Formula; Symmetry; Case; Functional; Remark; Result
Ti4CoZn3; P4/mmm; -; r2SCAN+rVV10; -; ΔE_f -0.2 eV/atom
Y4Ir7Si6; Im-3m; -; DFT-PBEsol; -; softest optical mode frequency at q = 0 (negative if unstable) 70.63 cm-1
CdPb₂S₂Se; C2/m; -; DFT-r2SCAN; -; volume per atom 26 Å^3/atom
Ga₃B₂As₄Sb; Cm; -; PET-MAD-S 1.6 (machine-learned potential); -; "VRH shear modulus G 59.13 GPa; E_Hill 142.1 GPa; Poisson's ratio from the Hill-averaged bulk and shear moduli 0.202; Vickers hardness predicted by an empirical model 8.928 GPa; polycrystalline longitudinal sound velocity 5.370 km/s; polycrystalline transverse sound velocity 3.282 km/s"
LiLa2RuO6; P21/c; +2.4% biaxial strain in the (001) plane, other dimensions held; DFT-HSE06; -; "photon energy at which the absorption coefficient reaches 10 μm⁻¹ 3.550 eV; reflectivity at 589 nm 16.38 %; 589 nm refractive index 2.360; k (589 nm) 0.000; 193 nm refractive index 2.789; k (193 nm) 0.798"
SO₂ (sulfur(IV) oxide); Aea2; external pressure of 3 GPa; HSE12s; -; calculated VBM–CBM gap 4.1 eV
ZnCsP; P6̄m2; -; PET-MAD-S 1.6 (machine-learned potential); without LO-TO splitting; ω_max(Γ) 304 cm-1
Ni₃Pt₂Pd₃; R3m; external pressure of 16 GPa; DFT-PBEsol; -; volume per atom 13 Å^3/atom